Pt2Ni9Ge (space group I4/mmm), I4/mmm order with 67% unlike pairs; r2SCAN; heat of formation -0.12 eV/atom
rhombohedral NbMo<sub>2</sub>C<sub>2</sub> (space group No. 166); RPA@PBEsol (remark: doubtful: it includes the strain energy of another functional's geometry); heat of formation -0.31 eV/atom
orthorhombic Cu<sub>2</sub>CdSnTe<sub>4</sub> (space group No. 40); PBEsol; heat of formation -0.16 eV/atom
monoclinic ordered Ca<sub>3</sub>As<sub>1.5</sub>P<sub>0.5</sub> (space group No. 8); HSE06 (remark: doubtful: it includes the strain energy of another functional's geometry); heat of formation -1.25 eV/atom
Pb2IrO4 (space group P4/mmm); SevenNet-0 (machine-learned potential); heat of formation -0.80 eV/atom
triclinic ordered CdPb<sub>2</sub>Se<sub>1.5</sub>S<sub>1.5</sub> (space group No. 1); PBEsol; heat of formation -0.51 eV/atom
GaB4AsSb4 (space group R3m); r2SCAN; heat of formation 0.19 eV/atom
trigonal ordered HgS<sub>0.25</sub>Te<sub>0.75</sub> (space group No. 156); WC (remark: doubtful: it includes the strain energy of another functional's geometry); heat of formation -0.14 eV/atom
tetragonal ordered ZrPdCuGa<sub>0.5</sub>Al<sub>0.25</sub>In<sub>0.25</sub> (space group No. 121); SOGGA11; heat of formation -0.56 eV/atom
cubic Gd<sub>3</sub>Ni<sub>6</sub>Ge<sub>2</sub> (space group No. 229); PBE+U; heat of formation -0.52 eV/atom
hexagonal SnZn<sub>2</sub>F<sub>6</sub> (space group No. 189); PBEsol; heat of formation -2.19 eV/atom
Ti2CoCuAl4 (space group R-3m); r2SCAN; heat of formation -0.22 eV/atom
orthorhombic ordered NaBr<sub>0.5</sub>I<sub>0.5</sub> (space group No. 74); PBEsol+D3; heat of formation -1.79 eV/atom
tetragonal PdNiGe<sub>2</sub> (space group No. 99); SevenNet-l3i5 (machine-learned potential); heat of formation -0.24 eV/atom
tetragonal ordered Sn<sub>0.3</sub>Ge<sub>0.7</sub> (space group No. 119); PBEsol; heat of formation 0.06 eV/atom
orthorhombic Ba<sub>2</sub>IrCuGa<sub>4</sub> (space group No. 38); PBEsol; heat of formation -0.42 eV/atom
monoclinic Ni<sub>2</sub>Cu<sub>4</sub>Al<sub>7</sub>Sn (space group No. 6); mBEEF (remark: doubtful: it includes the strain energy of another functional's geometry); heat of formation -0.30 eV/atom
cubic TaCoNiPt (space group No. 216); r2SCAN; heat of formation -0.22 eV/atom
tetragonal Nb<sub>5</sub>WMn<sub>4</sub> (space group No. 123); PET-OMat-S (machine-learned potential); heat of formation -0.09 eV/atom
orthorhombic PbH<sub>3</sub>BrClF (space group No. 62); HSE06+D3(BJ) (remark: doubtful: it includes the strain energy of another functional's geometry); heat of formation -0.18 eV/atom
cubic La<sub>2</sub>FeAlSe<sub>6</sub> (space group No. 225); PBEsol; heat of formation -0.98 eV/atom
rhombohedral Ge<sub>6</sub>Si<sub>3</sub>C (space group No. 160); LDA (remark: doubtful: it includes the strain energy of another functional's geometry); heat of formation 0.29 eV/atom
Ag2MoBr6 (space group R-3); vdW-DF-C09 (remark: doubtful: it includes the strain energy of another functional's geometry); heat of formation -0.78 eV/atom
MgIn2SiN4 (space group I-42m); PET-OMat-S (machine-learned potential); heat of formation -0.54 eV/atom